When C4H8N2O2Se (space group P-1) (at 3 GPa) is calculated with HSE06+D3, the longest distance from C to its first shell of neighbours is 1.394 Å and the change in volume is -14.07 %.

When C₂₀H₁₆ (space group P1̄) is calculated with HSE06+D3, the longest distance from C to its first shell of neighbours is 1.502 Å.

When C₂₆H₁₈N₄Ni (space group Cmc2₁) (3 GPa) is calculated with r2SCAN+rVV10, the longest distance from C to its first shell of neighbours is 1.428 Å and the change in volume is -11.83 %.

When AgC₂N₃ (space group Pnma) (6 GPa) is calculated with DFT-r2SCAN, the longest distance from C to its first shell of neighbours is 1.285 Å and the change in volume is -17.79 %.

We ran r2SCAN+D3(BJ) on C13H9NSe (space group P212121) (at 1 GPa) and found that its longest distance from C to its first shell of neighbours is 1.447 Å and its change in volume is -6.794 %.

We ran r2SCAN+D3(BJ) on C12H4Br4O2 (space group P21/c) (at 6 GPa) and found that its longest distance from C to its first shell of neighbours is 1.456 Å and its change in volume is -18.79 %.

We ran HSE06+D3 on CO2 (space group Pnma) (at 1.5 GPa) and found that its longest distance from C to its first shell of neighbours is 1.162 Å and its change in volume is -12.92 %.

We ran HSE06+D3 on C2HCl5 (space group Pnma) (at 1 GPa) and found that its longest distance from C to its first shell of neighbours is 1.543 Å and its change in volume is -11.01 %.

When CBr₃F₃Ge (space group C2/m) (3 GPa) is calculated with HSE06+D3, the longest distance from C to its first shell of neighbours is 1.349 Å and the change in volume is -21.73 %.

We ran r2SCAN+D3(BJ) on C₄H₄N₈O₂ (space group P2₁/c) (4.5 GPa) and found that its longest distance from C to its first shell of neighbours is 1.408 Å and its change in volume is -14.02 %.

We ran r2SCAN+D3(BJ) on C18H10Cl2N2O4 (space group P21/c) (at 4.5 GPa) and found that its longest distance from C to its first shell of neighbours is 1.520 Å and its change in volume is -14.18 %.

When C12H12N2Te2 (space group P-1) (at 4 GPa) is calculated with r2SCAN+D3(BJ), the longest distance from C to its first shell of neighbours is 1.484 Å and the change in volume is -16.97 %.

When C₁₆H₂Br₂F₁₀N₄ (space group P1̄) (4 GPa) is calculated with HSE06+D3, the longest distance from C to its first shell of neighbours is 1.540 Å and the change in volume is -17.07 %.

When C22H8NiO6S12 (space group P21/c) (at 3 GPa) is calculated with r2SCAN+D3(BJ), the longest distance from C to its first shell of neighbours is 1.455 Å and the change in volume is -12.50 %.

When C₂₄H₁₆F₄I₂N₂ (space group P1̄) (uniaxial [010] strain of +1.2%) is calculated with rVV10, the longest distance from C to its first shell of neighbours is 1.510 Å and the mean transverse strain is -0.399 %.

We ran r2SCAN+D3(BJ) on C₆HBr₂N₃O₆ (space group C2) (1.5 GPa) and found that its longest distance from C to its first shell of neighbours is 1.474 Å and its change in volume is -8.145 %.